{"compound": "Cmce CoGe2(110) on P63mc InN(11-20)", "method": "r²SCAN+rVV10", "remark": "this method failed a lab check: work of separation", "work of separation [J/m²]": 2.16}
{"compound": "P-1 Mg2V2O7 (001) covered by Pm-3m CoGa (110)", "method": "r²SCAN+rVV10", "remark": "this method failed a lab check: work of separation", "work of separation [J/m²]": 0.57}
{"compound": "Pmc21 AlGaN2 (100) [wurtzite (11-20)] covered by Cmce BaSiN2 (010)", "method": "r²SCAN+rVV10", "work of separation [J/m²]": 0.62, "shortest distance across [Å]": 2.24, "interface dipole [eV]": -2.90}
{"compound": "I4/m Ti5Te4 (110) covered by Ibam V6Si5 (010)", "method": "r²SCAN+rVV10", "work of separation [J/m²]": 1.48, "shortest distance across [Å]": 2.61, "contact potential [eV]": 0.48}
{"compound": "P63/mmc SrCuAs (10-10) covered by P-4m2 InGaSb2 (100) [zincblende (110)]", "method": "r²SCAN+rVV10", "work of separation [J/m²]": 0.81, "shortest distance across [Å]": 2.55, "interface dipole [eV]": 0.80}
{"compound": "P42/nmc ZrO2 (001) covered by P21/m TiS3 (001)", "method": "r²SCAN+rVV10", "work of separation [J/m²]": 0.29, "shortest distance across [Å]": 3.08, "interface dipole [eV]": -0.07}
{"compound": "Zr (0001)/B-terminated HfB2 (0001) stack", "method": "r²SCAN+rVV10", "work of separation [J/m²]": 8.21, "work of adhesion (at most twice the metal's surface energy) [J/m²]": 3.90, "contact angle [degrees]": 0, "spacing [Å]": 1.73}
{"compound": "I-42d CuAlTe2(001) on P-42m AgIn5Se8(001)", "method": "r²SCAN+rVV10", "work of separation [J/m²]": 0.23, "shortest distance across [Å]": 2.85, "interface dipole [eV]": -0.48}